Relaxed structures from a DFT study of Be on Al's site next to Be on Al's site in AlN (P63mc)

They can include metastable forms, forms that only their symmetry keeps from distorting, and reference structures, such as a clean host or a free molecule. Many lattices were held, and may come from another functional. Learned potentials proposed many of the starting structures, and made any amorphous part.

A supercell with the defect (78 Al, 2 Be and 80 N atoms, charge -1, net moment 1 μB), relaxed in HSE06:
160
Lattice="-12.4285 0 0 6.2142 -5.3817 9.9579 -1.5536 13.4542 0" pbc="T T T"
Al -9.32 1.799 0.005
Al -6.218 1.798 0.005
Al -10.87 4.499 0.015
Al -7.772 4.499 0.013
Al -4.664 4.488 0.006
Al -1.551 4.488 0.007
Al -12.42 7.174 0.011
Al -9.321 7.181 0.003
Al -6.222 7.175 0.01
Al -3.107 7.176 0.005
Al -10.868 9.86 0.005
Al -7.775 9.86 0.004
Al -9.322 12.555 0.001
N -10.859 -0.914 1.904
N -7.768 -0.896 1.901
N -4.677 -0.914 1.903
N -1.552 -0.901 1.896
N -9.319 1.801 1.904
N -6.221 1.803 1.905
N -3.11 1.789 1.9
N 0.008 1.797 1.902
N -10.864 4.517 1.911
N -7.778 4.517 1.91
N -4.663 4.487 1.905
N -1.552 4.485 1.905
N -6.222 7.173 1.906
N -3.107 7.172 1.905
N 0.009 7.172 1.906
N -9.321 7.262 1.883
N -10.804 9.823 1.907
N -7.838 9.823 1.906
N -4.676 9.86 1.9
N -1.538 9.859 1.901
Be -9.321 8.956 2.084
Al -10.866 0.889 2.487
Al -7.77 0.894 2.492
Al -4.67 0.889 2.484
Al -1.55 0.896 2.483
Al -9.321 3.604 2.498
Al -6.229 3.607 2.495
Al -3.108 3.589 2.489
Al 0.016 3.604 2.493
Al -10.826 6.341 2.539
Al -7.815 6.341 2.538
Al -4.672 6.285 2.497
Al -1.542 6.284 2.497
Al -6.259 8.965 2.486
Al -3.107 8.969 2.485
Al 0.045 8.963 2.486
Al -10.848 11.615 2.486
Al -7.795 11.615 2.485
Al -4.666 11.655 2.483
Al -1.547 11.653 2.484
N -9.316 -1.816 4.393
N -6.22 -1.815 4.391
N -3.107 -1.794 4.387
N 0 -1.796 4.388
N -7.769 0.887 4.394
N -4.666 0.894 4.386
N -1.551 0.899 4.385
N 1.558 0.889 4.389
N -9.32 3.581 4.395
N -6.225 3.595 4.393
N -3.108 3.591 4.389
N 0.011 3.594 4.391
N -7.82 6.304 4.422
N -4.671 6.286 4.396
N -1.543 6.285 4.396
N 1.606 6.304 4.423
N -6.21 8.971 4.387
N -3.107 8.97 4.388
N -0.005 8.97 4.387
N -9.321 8.857 4.684
Al -7.768 -0.911 4.981
Al -4.667 -0.904 4.971
Al -1.553 -0.897 4.974
Al 1.559 -0.906 4.975
Al -9.32 1.796 4.98
Al -6.221 1.8 4.976
Al -3.109 1.794 4.97
Al 0.007 1.8 4.973
Al -7.787 4.523 4.976
Al -4.669 4.49 4.974
Al -1.545 4.489 4.973
Al 1.574 4.522 4.975
Be -9.321 7.119 5.025
Al -6.261 7.171 4.978
Al -3.107 7.174 4.977
Al 0.047 7.17 4.978
Al -7.751 9.844 4.993
Al 1.537 9.843 4.993
Al -4.662 9.862 4.974
Al -1.552 9.86 4.974
N -6.204 -3.583 6.898
N -3.106 -3.587 6.88
N -0.002 -3.587 6.88
N 3.098 -3.584 6.899
N -7.767 -0.899 6.884
N -4.661 -0.897 6.874
N -1.554 -0.897 6.875
N 1.554 -0.898 6.88
N -6.215 1.793 6.877
N -3.107 1.792 6.868
N 0.001 1.793 6.875
N 3.107 1.79 6.883
N -7.767 4.48 6.884
N -4.662 4.484 6.874
N -1.552 4.483 6.873
N 1.554 4.48 6.883
N -9.321 7.172 6.863
N -6.21 7.178 6.884
N -3.107 7.175 6.88
N -0.004 7.178 6.884
Al -7.784 6.289 7.438
Al 1.571 6.289 7.438
Al 3.108 8.945 7.441
Al -6.211 -1.792 7.476
Al -3.108 -1.792 7.469
Al -0.002 -1.793 7.469
Al 3.107 -1.793 7.474
Al -7.766 0.898 7.471
Al -4.66 0.898 7.463
Al -1.554 0.899 7.463
Al 1.552 0.898 7.469
Al -6.216 3.59 7.466
Al -3.107 3.589 7.456
Al 0.003 3.59 7.465
Al 3.107 3.591 7.467
Al -4.664 6.278 7.464
Al -1.55 6.277 7.464
Al -6.21 8.965 7.474
Al -3.108 8.968 7.468
Al -0.004 8.965 7.474
N -3.107 3.589 9.348
N -4.656 -4.485 9.377
N -1.555 -4.484 9.371
N 1.548 -4.485 9.378
N 4.662 -4.482 9.365
N -6.209 -1.787 9.378
N -3.107 -1.789 9.371
N -0.004 -1.789 9.373
N 3.106 -1.79 9.376
N -4.658 0.9 9.359
N -1.555 0.9 9.358
N 1.551 0.899 9.372
N 4.663 0.899 9.373
N -6.21 3.586 9.369
N -0.004 3.586 9.368
N 3.107 3.587 9.373
N -7.765 6.278 9.362
N -4.658 6.275 9.368
N -1.556 6.275 9.368
N 1.551 6.278 9.362
Al 3.108 7.173 9.942
Al -6.214 -3.587 9.955
Al 3.109 -3.591 9.953
Al 1.549 4.486 9.954
Al 4.665 4.485 9.954
Al -6.213 7.168 9.956
Al -0.002 7.168 9.956
